First-principles data

crystal & space group & case & method & result \\
\hline
Ta₃NdO₉ & P2₁/m, no. 11 & - & the study of doping limits (r2SCAN, against HSE06's band edges) & upper limit of the Fermi level under n-type doping, measured down from the CBM 0.12 eV; E_pin(p-type) − E_VBM 2.17 eV \\
InBi₃O₆ & R3̄, no. 148 & interstitial hydrogen atom & derived from the study of a defect (r2SCAN, against HSE06's band edges), and from the study of self-trapping (r2SCAN, with the carrier's self-interaction removed) & reaction energy for replacement of a hole by a proton -0.69 eV \\